{"formula": "gas-phase dissociation SnMe3(CH2SiMe3) → SnMe2(CH2SiMe3) + CH3", "xc": "r2SCAN-D4//ωB97X-D3(BJ)", "remark": "not checked against measurements", "0 K bond dissociation energy [eV]": 2.68}
{"formula": "amorphous InGaZnO₄ quenched at 270 K/ps", "case": "O atom (bonded to 1 Ga and 3 Zn; 3.86 Å from the defect) at an O vacancy holding one H (charge +1; as H on metal; the missing O was bonded to 2 In and 2 Ga; nearest metals Ga at 1.8 Å, In at 2.1 Å, Ga at 2.3 Å, In at 2.5 Å and In at 3.6 Å)", "xc": "r2SCAN", "remark": "not checked against measurements; a learned potential made the glass; without the cell's charged background, about 0.2 eV higher per unit of positive charge; with the core hole its sign may differ", "initial-state O 1s binding energy relative to the average for oxygen in the defect-free film [eV]": 0.53, "defect-induced initial-state shift in the O 1s binding energy of the same atom [eV]": 0.16}
{"formula": "Si₀.₅Ge₀.₅(100)-(2×1) surface, each dimer atom capped by one H", "case": "etch step (*Si)2(*SiH)GeH + F2(g) → (*Si)2GeHF + *SiHF (F2 breaking the Ge-Si dimer bond), initial bond lengths at one Ge site: Ge–H 1.54 Å, Ge–Si 2.40, 2.41, 2.44 Å, cell area 1.22 nm²", "xc": "RPBE//r2SCAN+rVV10", "remark": "not checked against measurements; one random arrangement of the alloy", "ΔE from the separated reactants to the product [eV]": -6.18, "reaction energy from the separated reactants to the product, at the best site found [eV]": -6.31}
{"formula": "orthorhombic CuNi₂Ti", "sg": "Pmmn", "case": "axes labelled so that a is shorter than b", "xc": "r2SCAN with spin–orbit coupling", "remark": "not checked against measurements", "AFS (sum of spin-up and spin-down) [Å⁻²]": 25.9, "mean Fermi velocity vF [×10⁵ m/s]": 4.25, "DOS at EF [states/(eV atom)]": 0.504}
{"formula": "zinc-blende AsGa", "sg": "F-43m", "case": "Bi dopant on a Ga site (Bi_Ga)", "xc": "r2SCAN with HSE06 band edges", "remark": "spin-orbit coupling matters here, and is left out", "trap level Et − Ev (+1/0) [eV]": 0.77, "trap depth Ec − Et (+1/0) [eV]": 0.58}
{"formula": "Mg adatom on a free-standing 1T-SnS₂ monolayer containing a single top-layer S vacancy", "xc": "HSE06+rVV10 on r2SCAN+rVV10 geometries", "remark": "not checked against measurements; a trap on the path costs more to leave; from below, a trap on the path costs more to leave", "Eb(top→bottom) through the sheet, referenced to the landing site [eV]": 0.78, "Ea for penetration of the sheet from below, from the landing site [eV]": 1.36}
{"formula": "hexagonal B₂Nb", "sg": "P6/mmm", "case": "vacancy-mediated Cu diffusion, on the Nb sublattice, in a pair with one Nb vacancy", "xc": "r2SCAN", "remark": "not checked against measurements; the ideal crystal is unstable in this method", "solute–vacancy binding energy (positive = attractive) [eV]": 0.15}
{"formula": "TiSi₂(131) surface step CHNH₂(ad) → CNH₂(ad) + H(ad) (Strukturbericht C54, Si/Ti-terminated, cell edges a < b < c)", "xc": "harmonic transition-state theory on optB88-vdW//rev-vdW-DF2", "remark": "the same calculation in rev-vdW-DF2 missed its lab check on barriers", "log10 of the forward rate constant in s⁻¹ at 200 °C": 5.9, "log10 of the forward rate constant in s⁻¹ at 300 °C": 7.2, "log10 of the forward rate constant in s⁻¹ at 400 °C": 8.0, "common logarithm of the rate constant of the back reaction in s⁻¹ per site, at 300 °C and unit coverages": 8.0}
{"formula": "HI on NH-terminated TiN(111), with 1 ML NH in the next-layer N sites", "case": "1.08 intact molecules per nm²", "xc": "vdW-DF2", "remark": "not checked against measurements; an idealized termination; at best metastable, as a reacted form is lower in r2SCAN+rVV10", "E_ads (negative for stable adsorption) [eV]": -0.25}
{"formula": "Ti in place of one Mo atom 3.0 Å below the Mo(100) surface", "xc": "rev-vdW-DF2", "signed vertical distance of Ti above the clean slab's top atoms [Å]": -3.03, "Ti displacement from the ideal lattice site [Å]": 0.01, "nearest Ti–Mo separation [Å]": 2.73, "Bader net atomic charge Q(Ti) [e]": 1.07, "maximum host-atom displacement [Å]": 0.03}
{"formula": "wurtzite AlN", "sg": "P63mc", "case": "Ge on N's site, charge +1, spin 1, about Cs symmetry, nucleus: Al with 3 N at 1.84 to 1.87 Å and 1 Ge at 2.32 Å, 2.32 Å from the atom with the most spin, mean of 2 alike", "xc": "r2SCAN on HSE06 geometries", "remark": "the isotropic part lacks core polarization", "²⁷Al isotropic hyperfine coupling constant [MHz]": 31.2, "axial part b of the aluminum-27 hyperfine interaction (A∥ = A_iso + 2b) [MHz]": 8.00}
{"formula": "loss of one H atom from adsorbed BHCl to the Ni(111) surface, leaving BCl* and H*", "xc": "rev-vdW-DF2", "remark": "not checked against measurements", "reaction energy at infinite separation of the adsorbed species [eV]": -0.41}